Calculated properties

- orthorhombic BaSiN<sub>2</sub> (Cmce): r2SCAN meta-GGA rms displacement of N along the a axis at 298 K 0.081 Å, rms displacement of N along the b axis at 298 K 0.092 Å, rms vibrational amplitude of nitrogen in the c direction at 298 K 0.082 Å
- calcite-type chromium(III) borate: r2SCAN+U rms vibrational amplitude of chromium in the c direction at 298 K 0.054 Å, square root of the mean-square displacement (MSD) of Cr along an axis normal to c at 298 K 0.050 Å, rms vibrational amplitude of boron in the c direction at 298 K 0.068 Å, square root of the mean-square displacement (MSD) of B along an axis normal to c at 298 K 0.057 Å, rms vibrational amplitude of oxygen in the c direction at 298 K 0.073 Å, square root of the mean-square displacement (MSD) of O along an axis normal to c at 298 K 0.059 Å
- monoclinic Ca<sub>2</sub>BiF (P2<sub>1</sub>/c): r2SCAN+rVV10 rms displacement of Ca along the a axis at 298 K 0.104 Å, rms displacement of Ca along the b axis at 298 K 0.110 Å, rms vibrational amplitude of calcium in the c direction at 298 K 0.144 Å, rms displacement of Bi along the a axis at 298 K 0.091 Å, rms displacement of Bi along the b axis at 298 K 0.100 Å, rms vibrational amplitude of bismuth in the c direction at 298 K 0.121 Å
- Mo3S4 (P-1): r2SCAN meta-GGA rms displacement of Mo along the a axis at 298 K 0.061 Å, rms displacement of Mo along the b axis at 298 K 0.060 Å, rms vibrational amplitude of molybdenum in the c direction at 298 K 0.059 Å, rms displacement of S along the a axis at 298 K 0.065 Å, rms displacement of S along the b axis at 298 K 0.068 Å, rms vibrational amplitude of sulfur in the c direction at 298 K 0.066 Å